r2SCAN+rVV10 gives As2 N1 Sr4 in I4/mmm a ħω_p of 2.14 eV, a root-mean-square Fermi velocity of 3.26 ×10⁵ m/s, a ρ·λ of 36.7 ×10⁻¹⁶ Ω m², a ħω_p,min of 1.35 eV, a highest plasma frequency ω<sub>p</sub> in any direction of 2.44 eV and a resistivity scaling figure of merit ρλ for the best axis of 29.2 ×10⁻¹⁶ Ω m².
r2SCAN gives O4 Se1 Yb1 in Cmcm a ħω_p of 0.87 eV, a root-mean-square Fermi velocity of 0.98 ×10⁵ m/s, a ρ·λ of 142 ×10⁻¹⁶ Ω m², a ħω_p,min of 0.75 eV, a highest plasma frequency ω<sub>p</sub> in any direction of 1.03 eV and a resistivity scaling figure of merit ρλ for the best axis of 98.7 ×10⁻¹⁶ Ω m².
r2SCAN gives LaRu2B6 in Immm a ħω_p of 3.81 eV, a root-mean-square Fermi velocity of 4.07 ×10⁵ m/s, a ρ·λ of 15.6 ×10⁻¹⁶ Ω m², a ħω_p,min of 3.15 eV, a highest plasma frequency ω<sub>p</sub> in any direction of 4.73 eV and a resistivity scaling figure of merit ρλ for the best axis of 10.8 ×10⁻¹⁶ Ω m².
r2SCAN gives Zr4O in R-3 a ħω_p of 1.70 eV, a root-mean-square Fermi velocity of 2.55 ×10⁵ m/s, a ρ·λ of 46.4 ×10⁻¹⁶ Ω m², a ħω_p,min of 1.56 eV, a highest plasma frequency ω<sub>p</sub> in any direction of 1.94 eV and a resistivity scaling figure of merit ρλ for the best axis of 34.8 ×10⁻¹⁶ Ω m².
r2SCAN gives Ga1 Hf4 Si1 in P4/mcc a ħω_p of 3.34 eV, a root-mean-square Fermi velocity of 3.70 ×10⁵ m/s, a ρ·λ of 17.5 ×10⁻¹⁶ Ω m², a ħω_p,min of 2.92 eV, a highest plasma frequency ω<sub>p</sub> in any direction of 4.04 eV and a resistivity scaling figure of merit ρλ for the best axis of 11.4 ×10⁻¹⁶ Ω m².
r2SCAN predicts that Au1 Nb1 Pt1 in Cmcm has a ħω_p of 4.90 eV, a root-mean-square Fermi velocity of 5.18 ×10⁵ m/s, a ρ·λ of 11.5 ×10⁻¹⁶ Ω m², a ħω_p,min of 3.49 eV, a highest plasma frequency ω<sub>p</sub> in any direction of 5.97 eV and a resistivity scaling figure of merit ρλ for the best axis of 8.11 ×10⁻¹⁶ Ω m².
r2SCAN+rVV10 predicts that ordered LaTe<sub>0.5</sub>Se<sub>0.125</sub>S<sub>0.375</sub> in R-3m has a ħω_p of 2.17 eV, a root-mean-square Fermi velocity of 3.98 ×10⁵ m/s, a ρ·λ of 43.9 ×10⁻¹⁶ Ω m², a ħω_p,min of 1.29 eV, a highest plasma frequency ω<sub>p</sub> in any direction of 2.50 eV and a resistivity scaling figure of merit ρλ for the best axis of 33.8 ×10⁻¹⁶ Ω m².
r2SCAN+U+rVV10 gives Cu1 I6 K1 Sb1 in C2 a ħω_p of 1.93 eV, a root-mean-square Fermi velocity of 3.98 ×10⁵ m/s, a ρ·λ of 56.5 ×10⁻¹⁶ Ω m², a ħω_p,min of 1.39 eV, a highest plasma frequency ω<sub>p</sub> in any direction of 2.48 eV and a resistivity scaling figure of merit ρλ for the best axis of 37.3 ×10⁻¹⁶ Ω m².
r2SCAN gives As3 La2 Ni1 Pt4 in P-4m2 a ħω_p of 2.58 eV, a root-mean-square Fermi velocity of 2.80 ×10⁵ m/s, a ρ·λ of 22.6 ×10⁻¹⁶ Ω m², a ħω_p,min of 1.23 eV, a highest plasma frequency ω<sub>p</sub> in any direction of 3.04 eV and a resistivity scaling figure of merit ρλ for the best axis of 16.4 ×10⁻¹⁶ Ω m².
r2SCAN gives Cu6 Ge1 Ni1 S8 in F-43m a ħω_p of 2.63 eV, a root-mean-square Fermi velocity of 2.58 ×10⁵ m/s, a ρ·λ of 20.1 ×10⁻¹⁶ Ω m² and a current spin polarisation P of 25 %.
r2SCAN predicts that Ca<sub>2</sub>Sn (dicalcium stannide) in P6<sub>3</sub>/mmc has a ħω_p of 1.47 eV, a root-mean-square Fermi velocity of 5.19 ×10⁵ m/s, a ρ·λ of 123 ×10⁻¹⁶ Ω m², a ħω_p,min of 1.43 eV, a highest plasma frequency ω<sub>p</sub> in any direction of 1.52 eV and a resistivity scaling figure of merit ρλ for the best axis of 120 ×10⁻¹⁶ Ω m².
r2SCAN predicts that La6Pd2Sn in Immm has a ħω_p of 1.85 eV, a root-mean-square Fermi velocity of 2.17 ×10⁵ m/s, a ρ·λ of 33.4 ×10⁻¹⁶ Ω m², a ħω_p,min of 1.66 eV, a highest plasma frequency ω<sub>p</sub> in any direction of 2.01 eV and a resistivity scaling figure of merit ρλ for the best axis of 29.9 ×10⁻¹⁶ Ω m².